Computed values

r2SCAN+U predicts that NaFe4In5Mo6O32 in No. 1 has a ΔH_f of -1.83 eV atom⁻¹.
r2SCAN+U predicts that Fe7V3O16 in No. 8 has a ΔH_f of -1.89 eV atom⁻¹.
r2SCAN meta-GGA predicts that Co2Hf2NbN5 in No. 8 has a ΔH_f of -1.09 eV atom⁻¹.
r2SCAN+rVV10 gives CoSi2Bi in P-1 a ΔH_f of -0.26 eV atom⁻¹.
r2SCAN meta-GGA predicts that Hf3Co4Ru2Sn3 in No. 139 has a ΔH_f of -0.47 eV atom⁻¹.
r2SCAN meta-GGA predicts that BaSrY2S5 in No. 62 has a ΔH_f of -2.42 eV atom⁻¹.
r2SCAN+U gives Mo2O5 in No. 2 a ΔH_f of -1.93 eV atom⁻¹.
r2SCAN meta-GGA gives Sr2InAlO5 in No. 62 a ΔH_f of -2.76 eV atom⁻¹.
r2SCAN meta-GGA gives K2Nb4O11 in No. 1 a ΔH_f of -2.81 eV atom⁻¹.
r2SCAN meta-GGA predicts that La3AgO5 in No. 156 has a ΔH_f of -3.07 eV atom⁻¹.
r2SCAN meta-GGA gives AlNbO3 in No. 2 a ΔH_f of -2.86 eV atom⁻¹.
r2SCAN+U gives Cu3ZnFe8O16 in P1 a ΔH_f of -1.47 eV atom⁻¹.
DFT (PBEsol) gives Ti2VFe in No. 225 a ΔH_f of -0.11 eV atom⁻¹.
r2SCAN+rVV10 predicts that Ru2AgP3 in P21/m has a ΔH_f of -0.48 eV atom⁻¹.
HSE06 hybrid DFT predicts that BaMnFe4O8 in No. 162 has a ΔH_f of -1.98 eV atom⁻¹.
r2SCAN+rVV10 gives ZnGa2SiS6 in No. 193 a ΔH_f of -0.60 eV atom⁻¹.
r2SCAN meta-GGA gives Ba2Zn3Se5 in No. 139 a ΔH_f of -1.13 eV atom⁻¹.
r2SCAN meta-GGA gives scheelite-type ZrGeO4 a ΔH_f of -2.80 eV atom⁻¹.
r2SCAN+rVV10 predicts that Mo3Bi in Pm-3n has a ΔH_f of 0.49 eV atom⁻¹.
r2SCAN meta-GGA predicts that BaYO(BO3) in No. 40 has a ΔH_f of -3.32 eV atom⁻¹.
r2SCAN meta-GGA gives BaSrCu2S3 in No. 47 a ΔH_f of -1.46 eV atom⁻¹.
r2SCAN meta-GGA gives Ti5Co2CuC5 in No. 123 a ΔH_f of -0.66 eV atom⁻¹.
r2SCAN+rVV10 predicts that CuPdTe3 in No. 166 has a ΔH_f of -0.23 eV atom⁻¹.
HSE06 hybrid DFT gives Cs6MgGe6Si2 in No. 42 a ΔH_f of -0.19 eV atom⁻¹.